Calculated properties

crystal & case & method & remark & initial-state contribution to the O 1s binding energy shift from the average over O atoms in the defect-free film [eV] & initial-state O 1s core-level binding energy shift relative to the same atom in the defect-free structure [eV] \\
\hline
amorphous InGaZnO4 (cooled at 270 K/ps) & O atom (bonded to 1 In, 1 Ga and 1 Zn; 3.44 Å from the defect) at an O vacancy (charge +2; the missing O was bonded to 3 In and 1 Zn; nearest metals In at 1.8 Å, Zn at 2.2 Å, In at 2.4 Å, In at 2.6 Å and Zn at 3.3 Å) & DFT (r2SCAN) & not checked against measurements; a learned potential made the glass; includes a lasting rearrangement of the glass; without the cell's charged background, about 0.2 eV higher per unit of positive charge; with the core hole its sign may differ & 0.04 & 0.15 \\